Simulation summary

Calculations on Hf on W's site beside O on Se's site in free-standing monolayer 2H-WSe2 with HSE06 (remark: not checked against measurements) yield a formation energy when neutral (from hcp Hf, O2 gas, bcc W and solid Se) of -2.67 eV.
With rev-vdW-DF2, we obtain for a single Ta-for-Mo substitution in a freestanding 2H-MoS2 monolayer strained in plane to ε_xx = ε_yy = −2% (remark: a lower bound, as the guest's own compounds aren't counted; not checked against measurements) a neutral defect formation energy (Mo-rich, Ta from bcc Ta) of -0.04 eV and a neutral defect formation energy (S-rich, Ta from bcc Ta) of -2.68 eV.